1. ScPdZn (Cmcm): SevenNet-0 (machine-learned potential) formation energy from the elements -0.74 eV/atom
2. Mg2Si2PSb3 (C2): DFT (LDA) formation energy from the elements -0.10 eV/atom
3. ScCu2Ga (P4/mmm): PET-OMAD-S (machine-learned potential) formation energy from the elements -0.22 eV/atom
4. La4Pt3O8 (I4/mmm): hybrid DFT (HSE06) formation energy from the elements -2.23 eV/atom